Calculated properties

Calculations on RuRhPbO6 [P312] (at 8 GPa) with PBEsol yield a net magnetic moment μ of 0.10 Bohr magnetons per atom.